Within r2SCAN, Fe5Co6Al (Immm) is found to have a volume of 11 Å³ per atom.

Nb2PdAl3 (P63/mmc) was studied in r2SCAN, where its volume equals 16 Å³ per atom.

NiInF6 (R-3) was studied in r2SCAN, where its volume equals 13 Å³ per atom.

Within r2SCAN, Nd2Co3Al9 (Cmcm) is found to have a volume of 16 Å³ per atom.